a random fcc Au0.75Pd0.25 alloy / DFT (r2SCAN) / lattice constant a: 4.069 Å / mean Au-Au bond length: 2.891 Å / mean Au-Pd bond length: 2.859 Å / mean Pd-Pd bond length: 2.867 Å
polar orthorhombic (Pca21) HfO2 with B on 6.25% of the cation sites and compensating vacancies on 1.56% of the O sites, stress-free, one quasi-random Hf30B2O63 cell / hybrid DFT (HSE06) (remark: not checked against measurements) / lattice constant a: 5.237 Å / lattice constant b: 5.065 Å / lattice constant c: 5.042 Å
AlN in the NaCl (B1) structure containing 25% erbium on the metal sites, fully relaxed, single Al36Er12N48 SQS / DFT (LDA) (remark: not checked against measurements) / lattice constant a: 4.266 Å
rutile TiO2, (110) film at +2% biaxial strain, space group Ima2, the ideal rutile cell's axes a ≤ b / DFT (LDA) (remark: not checked against measurements) / lattice constant a: 4.575 Å / lattice constant b: 4.575 Å / lattice constant c: 2.977 Å / volume per formula unit: 31.15 Å³ / largest deviation of a cell angle from 90°: 1.7 degrees
AgCd (Pm-3m) / DFT-PBEsol (remark: the lattice has imaginary phonons at 295 K in one or more functionals) / lattice constant a: 3.3086 Å; vs experiment: a = 3.34 Å (CsCl type (B2))
anatase TiO2 with 1 Al for Ti and 1 interstitial H in 8 formula units, lowest arrangement found, stress-free, space group P1, the ideal anatase cell's axes a ≤ b / r2SCAN+rVV10 (remark: not checked against measurements) / lattice constant a: 3.760 Å / lattice constant b: 3.768 Å / lattice constant c: 9.486 Å / volume per formula unit: 33.60 Å³ / largest deviation of a cell angle from 90°: 0.3 degrees
wurtzite AlN with Ca on 8.33% of the cation sites and Si on 8.33% of the cation sites, (0001) film at 0% biaxial strain, one quasi-random Al40Ca4Si4N48 cell / r2SCAN+rVV10 (remark: not checked against measurements) / lattice constant a: 3.141 Å / lattice constant c: 5.034 Å
layered hexagonal (held flat) AlN with Mg on 12.5% of the cation sites and Sn on 12.5% of the cation sites, stress-free, one quasi-random Al36Mg6Sn6N48 cell / DFT (LDA) (remark: not checked against measurements) / lattice constant a: 3.351 Å / lattice constant c: 4.257 Å
wurtzite AlN alloyed with Er at 8.33% of the cation sites, fully relaxed, single Al44Er4N48 SQS / r2SCAN+rVV10 (remark: not checked against measurements) / lattice constant a: 3.163 Å / lattice constant c: 5.018 Å
zinc blende Zn0.67Mg0.33O with uncompensated vacancies on 2.08% of the O sites, fully relaxed, single Zn32Mg16O47 SQS / r2SCAN+rVV10 (remark: not checked against measurements) / lattice constant a: 4.527 Å
(Ca, Zr)-codoped w-GaN with Ca on 25% and Zr on 25% of cation sites, fully relaxed, single Ga24Ca12Zr12N48 SQS / hybrid DFT (HSE06) (remark: not checked against measurements) / lattice constant a: 3.467 Å / lattice constant c: 5.304 Å
180° wall between polar domains on the (11-20) plane of wurtzite Al0.833Mg0.083Zr0.083N, armchair IDB, one randomly generated alloy supercell, N = 240 sites / r2SCAN+rVV10 / lattice constant a (of a single domain): 3.173 Å / lattice constant c (of a single domain): 5.009 Å
random zinc-blende Ga0.5In0.5Sb alloy / DFT (r2SCAN) / lattice constant a: 6.345 Å / mean Ga-Sb bond length: 2.678 Å / mean In-Sb bond length: 2.821 Å
perovskite SrTiO3, (001) film clamped to the lattice of SrVO3, space group I4cm, pseudocubic axes a ≤ b / DFT (LDA) (remark: not checked against measurements) / lattice constant a: 3.776 Å / lattice constant b: 3.776 Å / lattice constant c: 3.937 Å / volume per formula unit: 56.14 Å³ / mean bond angle at the anions that join octahedra: 168.5 degrees
AlN:B (16.7 cat%), layered hexagonal structure with the layers fixed flat, ε_xx = ε_yy = 0% referred to the wurtzite phase's (0001) plane, one SQS realization, Al40B8N48 / DFT-PBEsol (remark: not checked against measurements) / lattice constant a: 3.025 Å / lattice constant c: 4.759 Å
zirconium-alloyed rutile TiO2 containing 1 Zr in place of Ti per 8 formula units, (110) film coherently strained to RuO2, space group C2, ideal rutile axes with a ≤ b / DFT (LDA) (remark: not checked against measurements; functionals give different space groups; for one orientation of the dopants) / lattice constant a: 4.482 Å / lattice constant b: 4.482 Å / lattice constant c: 3.077 Å / volume per formula unit: 30.91 Å³ / largest deviation of a cell angle from 90°: 0.8 degrees